According to r²SCAN on HSE06 geometries, a zinc–germanium defect pair (ZnAl–GeAl) in aluminium nitride (AlN) (charge -1, spin 1/2, about C1 symmetry, nucleus: Al with 4 N at 1.89 to 1.90 Å, 5.22 Å from the atom with the most spin) (remark: this charge is never the stable one; the isotropic part lacks core polarization) has an isotropic ²⁷Al hyperfine coupling a of 14.1 MHz and an axial ²⁷Al hyperfine coupling b (A∥ = a + 2b) of 0.44 MHz.
According to DD-PBE0 on HSE06 geometries, a germanium–calcium defect pair (GeAl–CaAl) in α-aluminum(III) oxide (charge +2, spin 1, about C1 symmetry, nucleus: Al with 6 O at 1.80 to 2.19 Å, 2.19 Å from the atom with the most spin) (remark: the isotropic part lacks core polarization) has an isotropic ²⁷Al hyperfine coupling a of -12.8 MHz and an axial ²⁷Al hyperfine coupling b (A∥ = a + 2b) of 0.30 MHz.